First-principles data

ScAsS4 [P-1]
functional: G₀W₀@r²SCAN (with r²SCAN's spin-orbit coupling added)
computed least direct gap by G0W0 with spin-orbit coupling: 3.19 eV
computed excess of the least direct gap over the band gap by G0W0 with spin-orbit coupling: 0.09 eV

Ca5(BO3)3F [Cm]
functional: G₀W₀@r²SCAN
computed least direct gap by G0W0 with spin-orbit coupling: 7.32 eV
computed excess of the least direct gap over the band gap by G0W0 with spin-orbit coupling: 0.00 eV